WRe$_2$Ni$_9$ [P6$_3$/mmc] | r2SCAN (remark: the magnetic order is undecided) | maximum on-site magnetic moment: 0.57 μ_B | saturation magnetisation μ_0M_s: 0.00 T | absolute spin polarisation at the Fermi level: 0.00 % | ferromagnetic stabilization energy relative to the lowest competing magnetic order: -3 meV per magnetic atom
Fe$_2$Co$_4$SiAs [P4/mmm] | r2SCAN | B$_0$: 192 GPa
NaSr$_3$Ir$_2$Ta$_2$O$_{12}$ [R$\bar{3}$] | r2SCAN | mean atomic volume: 12.4 Å³/atom
rubidium protactinium tantalum oxide (Rb2PaTaO6) [Imma, #74] | r2SCAN | density: 6.54 g/cm3 | E$_{compound}$ − E$_{competing}$ phases: 52 meV/atom | cohesive energy: 6.34 eV/atom
SrLa$_4$O$_2$N$_3$ [R$\bar{3}$m] | r2SCAN+rVV10 | total magnetic moment per atom: 0.00 μB per atom
Pb$_2$TiOF$_6$ [P1] | r2SCAN | density: 6.82 g/cm3 | E$_{compound}$ − E$_{competing}$ phases: 17 meV/atom | cohesive energy: 4.81 eV/atom
Hf2C [R-3m] | r2SCAN+D4 | total magnetic moment per atom: 0.00 μB per atom
ScPd$_5$Sn [P4/mmm] | r2SCAN | density: 9.65 g/cm3 | E$_{compound}$ − E$_{competing}$ phases: 11 meV/atom | cohesive energy: 4.68 eV/atom | density of states at the Fermi level: 0.21 per eV per atom
AcGaO$_3$ [R$\bar{3}$c] | HSE06 | formation energy per atom: -2.78 eV/atom
Sc$_5$O$_7$ [C2/m] | r2SCAN | formation energy per atom: -3.69 eV/atom
Ba3PtZrSe2S4 [Cc] | HSEsol | computed band gap: 2.33 eV
NaGaGeO$_4$ [Pna2$_1$], (1 0 0) surface | r2SCAN | γ$_{surf}$: 0.95 J/m2
NaSi$_6$N$_4$ [P1] | r2SCAN | shear modulus of elasticity: 93 GPa | Young's modulus E: 230 GPa
Cs$_2$HgSnSe$_4$ [P2/c] | r2SCAN+rVV10 | mean atomic volume: 36.2 Å³/atom
Ti$_5$CuAl$_4$ [P4/m], (0 0 1) surface | r2SCAN | γ$_{surf}$: 2.25 J/m2
CsAlGeO$_4$ [Pma2], (1 0 0) surface | r2SCAN | γ$_{surf}$: 0.71 J/m2